Calculated properties

r²SCAN+rVV10 gives Ba2YBi2 (space group No. 72) a largest spin moment within a sphere of 0.34 μB.